Calculated properties

We ran PET-OMat-S (machine-learned potential) on a sheet of PtPBr in #156 (1L) (remark: doubtful: it includes the strain energy of another functional's geometry) and found that its energy of formation is -0.32 eV per atom.